We ran DFT (PBEsol) on a neutral Si-on-Hf antisite (site 3 of 4) in HfSiC2 (P3m1) (48-atom cell, from the pure elements) and found that its formation energy is 0.50 eV.